DFT (r2SCAN) gives gadolinium-155 Mössbauer spectra of GdIrBN (space group P4/nmm, tetragonal) a Gd isomer shift relative to the SmPd3 source of 0.55 mm/s, a Gd Mössbauer quadrupole coupling constant e²qQ of -10.05 mm/s, a main component Vzz of the EFG tensor at Gd of -22.8 ×10²¹ V/m² and a quadrupole asymmetry parameter for gadolinium of 0.00.
DFT (r2SCAN) gives gadolinium-155 Mössbauer spectra of Sr2GdO4 (space group Pbam, orthorhombic) a Gd isomer shift relative to the SmPd3 source of 0.25 mm/s, a Gd Mössbauer quadrupole coupling constant e²qQ of 6.86 mm/s, a main component Vzz of the EFG tensor at Gd of 15.6 ×10²¹ V/m² and a quadrupole asymmetry parameter for gadolinium of 0.78.
r²SCAN+rVV10 gives gadolinium-155 Mössbauer spectra of RbGdSiS4 (space group Pnma, orthorhombic) a Gd isomer shift relative to the SmPd3 source of 0.57 mm/s, a Gd Mössbauer quadrupole coupling constant e²qQ of 5.53 mm/s, a main component Vzz of the EFG tensor at Gd of 12.6 ×10²¹ V/m² and a quadrupole asymmetry parameter for gadolinium of 0.89.
DFT (r2SCAN) predicts that gadolinium-155 Mössbauer spectra of Gd3Mg3HgGa2 (space group P-62m, hexagonal) has a Gd isomer shift relative to the SmPd3 source of 0.40 mm/s and a quadrupole asymmetry parameter for gadolinium of 0.88.
DFT (r2SCAN) gives gadolinium-155 Mössbauer spectra of TlGdMo2O8 (space group P-3m1, trigonal) a Gd isomer shift relative to the SmPd3 source of 0.53 mm/s, a Gd Mössbauer quadrupole coupling constant e²qQ of -4.19 mm/s, a main component Vzz of the EFG tensor at Gd of -9.53 ×10²¹ V/m² and a quadrupole asymmetry parameter for gadolinium of 0.00.
r²SCAN+rVV10 predicts that gadolinium-155 Mössbauer spectra of GdSeI (space group Pmmn, orthorhombic) has a Gd isomer shift relative to the SmPd3 source of 0.53 mm/s, a Gd Mössbauer quadrupole coupling constant e²qQ of -0.78 mm/s, a main component Vzz of the EFG tensor at Gd of -1.77 ×10²¹ V/m² and a quadrupole asymmetry parameter for gadolinium of 0.08.
r²SCAN+rVV10 predicts that gadolinium-155 Mössbauer spectra of GdI3 (gadolinium iodide) (space group C2/m, monoclinic) has a Gd isomer shift relative to the SmPd3 source of 0.53 mm/s, a Gd Mössbauer quadrupole coupling constant e²qQ of -0.09 mm/s, a main component Vzz of the EFG tensor at Gd of -0.21 ×10²¹ V/m² and a quadrupole asymmetry parameter for gadolinium of 0.33.
r²SCAN+rVV10 gives gadolinium-155 Mössbauer spectra of Rb2KGdI6 (space group C2, monoclinic) a Gd isomer shift relative to the SmPd3 source of 0.54 mm/s, a Gd Mössbauer quadrupole coupling constant e²qQ of -1.09 mm/s, a main component Vzz of the EFG tensor at Gd of -2.47 ×10²¹ V/m² and a quadrupole asymmetry parameter for gadolinium of 0.77.